compound, symmetry, system, functional, remark, result
hexagonal MoTe2, -, vanadium-on-Mo substitution, HSE06 hybrid DFT, less sure for a partly filled d or f shell; this method missed its lab check, acceptor ionization energy (0/-1) 0.30 eV; (0/-1) defect level below the bottom of the conduction band 0.91 eV
"P21/c HfO2 with 12.5% of the cations replaced by Al, charge-balanced by O vacancies at 3.12% site concentration", -, "epitaxially strained to the (111) plane of the polar phase at 0% biaxial strain, in its own lowest-energy orientation, single Hf28Al4O62 SQS", HSE06 on r2SCAN+rVV10 geometries, not checked against measurements; a more distorted form of the stress-free polar phase is lower, "top of the occupied states relative to that of the polar orthorhombic Pca2_1 film, anion-aligned -0.04 eV; ΔEC relative to the polar Pca21 film (aligned at the anions) -0.14 eV"
wurtzite-type ZnO(0001) capacitor with C-terminated TiC(111) electrodes at zero bias, -, "single-domain slab with 8 cation planes, rock-salt-structured TiC strained to match it, abrupt contacts, planes indexed in the direction of the polarization", r2SCAN+rVV10, not checked against measurements; the electrode is strained by up to 5.7%; an electrode reconstructed, out-of-plane polar cation–anion displacement δz in cation plane 1 0.72 Å; out-of-plane polar cation–anion displacement δz in cation plane 2 0.69 Å; out-of-plane polar cation–anion displacement δz in cation plane 3 0.66 Å; out-of-plane polar cation–anion displacement δz in cation plane 4 0.64 Å; out-of-plane polar cation–anion displacement δz in cation plane 5 0.63 Å; out-of-plane polar cation–anion displacement δz in cation plane 6 0.63 Å
V_Ga near the interface of SiO2 on polar GaN surfaces, -, "d = 6.0 Å from interface 1 into GaN, (0001) Ga-face of GaN abutting SiO2, NN: 4 N", TASK, one site in one model; the defect moves or rebonds away from this site; the same calculation in HSE06 missed its lab check, "disproportionation energy U_eff for 2 D^q → D^(q+1) + D^(q−1), q = +1 -1.22 eV; disproportionation energy U_eff for 2 D^q → D^(q+1) + D^(q−1), q = 0 1.56 eV"
"hydroxylated monoclinic HfO2(-111), with 2.3 terminal OH and 2.3 bridging OH per nm²", -, "Cl atom (in Cl5W; bonded to W, and to Hf of the surface) of reacted WCl6 (split into Cl5W (on Hf and O) and Cl (on Hf)), coverage 0.76 per nm²", PBEsol ΔSCF on r2SCAN+rVV10 geometries, not checked against measurements; other products may be lower, Cl 2p3/2 core-level shift (CLS) from the line of Cl bound to W in gas-phase WCl6 -1.64 eV
clean RuAl(110) surface, -, "ordered monolayer of the carboxylic acid C12H24O2 (R-COOH → RCOO* + ½ H2, R = undecyl), surface density 5.32 molecules per nm², 2 in each cell", rev-vdW-DF2, not checked against measurements; r2SCAN+rVV10's magnetism here may be an artefact, "average reaction energy per adsorbate (uncoated surface and gas as reference, negative = favourable) -2.21 eV; area-normalised energy of reaction between the uncoated substrate and the vapour (negative when exothermic) -11.7 eV/nm²; φ (uncoated substrate) 4.94 eV"
TiSi2, "Cmcm, no. 63", "Y_Si center, most favorable crystallographically distinct site", r2SCAN meta-GGA, -, QTAIM atomic charge q(Y) 1.12 e; local magnetic moment on Y 0 μ_B; relaxation volume ΔV_rel 19.2 Å³; shortest Y-Si interatomic distance 2.74 Å; shortest Y-Ti interatomic distance 2.75 Å
alpha-Al2O3, -, "(Zn_Al + Y_Al) complex, charge 0, spin 1/2, about C1 symmetry, nucleus: O with 2 Al at 1.83 to 1.90 Å, 1 Zn at 2.05 Å and 1 Y at 2.10 Å, 2.3 Å from the atom with the most spin", PBEsol on HSE06 geometries, -, ¹⁷O hyperfine coupling (Axx + Ayy + Azz)/3 -34.7 MHz; A_dip(¹⁷O) (A∥ = A_iso + 2A_dip) -30.3 MHz; ¹⁷O CQ 3.60 MHz; spin density integrated over the atom's Voronoi cell 0.189 electrons
wurtzite GaN, P63mc, "Cd on Ga's site next to In on Ga's site, charge +1, spin 1, about C1 symmetry, nucleus: Ga with 4 N at 1.93 to 1.95 Å, 5.19 Å from the atom with the most spin", HSE06 hybrid DFT, -, ⁶⁹Ga quadrupole coupling constant 12.7 MHz; EFG asymmetry parameter η 0.41; spin density integrated over the atom's Voronoi cell -0.003 electrons; s-orbital spin population in the atom's PAW sphere -0.005 electrons; spin-up minus spin-down p occupation in the atom's PAW sphere -0.006 electrons; Nd↑ − Nd↓ in the atom's PAW sphere 0.009 electrons
the reaction NH3* → NH2* + H* on Ru(0001) precovered with 3.1 Me-amd per nm², -, "1.59 nm² cell, Me-amd: N,N'-dimethylacetamidinate", harmonic transition-state theory on optB88-vdW//rev-vdW-DF2, the same calculation in rev-vdW-DF2 missed its lab check on clean surfaces' barriers, "decadic logarithm of the forward rate coefficient in s⁻¹ at 200 °C 2.7; decadic logarithm of the forward rate coefficient in s⁻¹ at 300 °C 4.6; decadic logarithm of the forward rate coefficient in s⁻¹ at 400 °C 5.9; lg(k_rev/s⁻¹) at 300 °C, site-normalised, unit coverages -0.7; base-10 logarithm of the reaction probability per incident gas molecule at 300 °C, if not blocked by the layer -8.0"
amorphous gallium-zinc oxide (1:5 Ga:Zn), -, "O atom (neighbours Zn at 1.89 Å (which has 4 O), Zn at 1.91 Å (4 O), Zn at 1.92 Å (4 O)), melt-quench model no. 6, without defects, 1 eV smearing, energy calibration from the experimental ZnO peak position", LAK with a full core hole on r2SCAN geometries, such values missed their lab check; a learned potential made the glass, onset energy of the oxygen K-edge NEXAFS spectrum at the 0.25 Mb level 531.52 eV; centre of gravity of the oxygen K-edge X-ray absorption spectrum over 528–548 eV 538.43 eV; 1st peak energy in O K-XANES (of 2 peaks) 533.7 eV; O K-edge photoabsorption peak location (no. 2 of 2) 544.9 eV
Rh(CH2CHCH2)(CO)2* → Rh(CO)2* + CH2CHCH2* on Rh(100), -, -, harmonic transition-state theory on optB88-vdW//rev-vdW-DF2, the same calculation in rev-vdW-DF2 missed its lab check on barriers; it probably has a faster way to split, "decadic logarithm of the forward rate coefficient in s⁻¹ at 200 °C 12.4; decadic logarithm of the forward rate coefficient in s⁻¹ at 300 °C 12.6; decadic logarithm of the forward rate coefficient in s⁻¹ at 400 °C 12.8; lg(k_rev/s⁻¹) at 300 °C, site-normalised, unit coverages 8.0; log10 of the reactive uptake coefficient per gas-surface collision at T = 300 °C 0.0"
SiH2Cl adsorbed on Si-terminated MnP-type RhSi(011) (axes b < a < c) precovered with 4.4 PF3 per nm², -, slab area 1.58 × 10⁻¹⁴ cm² per cell, r2SCAN+rVV10//rev-vdW-DF2, the same calculation in rev-vdW-DF2 missed its lab check on clean surfaces, "formation energy referenced to gas-phase SiH4, HCl and H2 -1.49 eV"
β-Ga2O3, "C2/m, no. 12", "(Zr_Ga + Zn_Ga) complex, ground-state structure at each charge state q", HSE06 hybrid DFT, the supercell may bias an open shell's anisotropy; not checked against measurements, "ΔEf (q = +1, EF = E_VBM) at a hydrostatic volume change ΔV/V0 = -1.5% 208 meV; ΔEf (q = +1, EF = E_VBM) at a hydrostatic volume change ΔV/V0 = +1.5% -206 meV; E_form(ε_biax = -2%) − E_form(ε_biax = 0), (001) plane, q = +1, EF = EV 466 meV; E_form(ε_biax = +2%) − E_form(ε_biax = 0), (001) plane, q = +1, EF = EV -411 meV; formation energy relative to the unstrained crystal at -1% strain under [100] uniaxial stress, charge +1, Fermi energy at the valence band edge 76 meV; formation energy relative to the unstrained crystal at +1% strain under [100] uniaxial stress, charge +1, Fermi energy at the valence band edge -75 meV"
seventh transition state in the aqueous cleavage of the Ge-O bond of Ge(OH)3-OSiH3 (a cluster model of SiGe's oxide) by oxalic acid, -, "3 further explicit waters, etchant at 1 mol/L, associative path; at this point: Ge-O breaks", B3LYP-D4/C-PCM, -, Ge–O distance to the leaving group 2.523 Å; unsigned wavenumber of the imaginary mode 31 cm-1
second transition state in the aqueous oxidation of the Ge-Ge bond of GeH(OH)2-GeH3 (a cluster model of germanium) by ClO⁻, -, "3 further explicit waters, etchant at 1 mol/L, multistep oxidation; at this point: Ge-O forms, Ge-Ge breaks and O-Cl breaks", ωB97M-V/SMD//B3LYP-D4, -, Ge-Ge Wiberg bond order (bond to the leaving group) 0.66; partial charge on the central Ge from IAO population analysis 1.15 e; q_IAO(leaving Ge) 0.25 e
4H-SiC, -, "(v_C + Mg_Si) complex, 4H host, defect with charge -1 and Cs point-group symmetry", PBEsol at r2SCAN's lattice, -, ⟨d(Mg–C)⟩ over 3 C neighbors of the defect Mg 2.104 Å
amorphous SiO2 of low density, -, "reaction Si-O + H2 → Si-H + H-O of one molecule with one Si-O bond, at one 1.62 Å bond picked as typical, with the attacked Si bonded to 4 O, and the leaving O to 2 Si at an angle of 129° to the bond", transition-state theory on r2SCAN+rVV10, not checked against measurements; the glass is a bond-switching model; no tunnelling or back reaction, "log₁₀ A (pre-exponential factor A in s⁻¹, with zero-point correction, 25 °C) 9.9; log₁₀ of the elementary-step rate constant in s⁻¹ once the molecule has reached the bond, at 400 °C -9.8; log10 of the rate in s⁻¹, normalized per bond, at the equilibrium gas loading for 1 bar and 400 °C -12.9; log₁₀ A (pre-exponential factor A in s⁻¹, with zero-point correction, 400 °C) 10.0; log₁₀ of the elementary-step rate constant in s⁻¹ once the molecule has reached the bond, at 900 °C -1.5; log10 of the rate in s⁻¹, normalized per bond, at the equilibrium gas loading for 1 bar and 900 °C -4.6"
amorphous indium-zinc oxide (1:2 In:Zn), -, "O atom (bonded to 1 In and 3 Zn; 3.18 Å from the defect) (the higher in coupling of 2 such) at an O vacancy holding one H (charge -1; as H on metal; the missing O was bonded to 3 In and 2 Zn; nearest metals In at 1.8 Å, Zn at 2.1 Å, In at 2.3 Å, In at 2.8 Å and Zn at 2.9 Å)", HSE06 on r2SCAN geometries, "such values missed their lab check; a learned potential made the glass; it may ionize in a larger cell; metals trap two of the electrons, and in HSE06 such forms are almost never as stable as charge +1", ¹⁷O C_Q 2.22 MHz
"amorphous mixed oxide of indium, gallium and zinc in the atomic proportions 3:1:1", -, "H atom (neighbours In at 1.91 Å (which has 4 O), In at 2.04 Å (5 O); nearest O at 2.72 and 2.77 Å) at an O vacancy holding one H (charge +1; as H on metal; the missing O was bonded to 4 In; nearest metals In at 2.1 Å, In at 2.2 Å, In at 2.6 Å, In at 2.6 Å and In at 3.7 Å)", r2SCAN meta-GGA, "such values missed their lab check, which had only other elements; a learned potential made the glass", NQCC C_Q for ²H 0.046 MHz; EFG asymmetry parameter η 0.25
"indium-doped α-Ga2O3, R-3c, with In substituting for 1.56% of the Ga atoms (6.5×10²⁰ /cm³)", -, "periodic charge-neutral doping, pristine r2SCAN lattice constants, SOC not included", TASK on r2SCAN geometries, not checked against measurements, "change in VBM energy due to doping, with the host atom cores as reference -0.001 eV; spectral weight retained by the valence band edge 99 %; In character at the top of the valence band 1.0 %; shift of the conduction band minimum on doping, referenced to the host atomic cores 0.003 eV; conduction-band-edge spectral weight after doping 100 %; percentage contribution of indium to the conduction band minimum (CBM) 1.2 %"
an extra Mg atom in amorphous ZrO2, -, "charge +2, Fermi level at mid-gap, mean over cells' lowest sites", r2SCAN+rVV10 on r2SCAN geometries, not checked against measurements; a learned potential made the glass, heat of solution relative to bulk Mg -4.22 eV; solution energy with a gas-phase Mg atom as reference -6.04 eV
gaseous HfFCl2, -, name: dichlorofluorohafnium, binary-encounter-Bethe (BEB) theory on G0W0 levels//ωB97X-D3(BJ), not checked against measurements, total electron impact ionisation cross-section at 10 eV 0.241 Å²; total electron impact ionisation cross-section at 12 eV 0.479 Å²; total electron impact ionisation cross-section at 15 eV 1.87 Å²; total electron impact ionisation cross-section at 20 eV 4.77 Å²; total electron impact ionisation cross-section at 30 eV 8.50 Å²; total electron impact ionisation cross-section at 50 eV 11.4 Å²
interstitially incorporated Y in amorphous In2O3, -, EF at midgap, DD-PBE0 on r2SCAN geometries, not checked against measurements; a learned potential made the glass, energetically favored charge state 3 e